Computed values

At the HSE06 hybrid DFT level, a (010) slab of iron hafnium silicide (Fe$_2$Hf$_3$Si$_4$) (#12) (3.9 Å thick) (remark: doubtful: it includes the strain energy of another functional's geometry) shows an E$_{surf}$ of 1.60 J m⁻².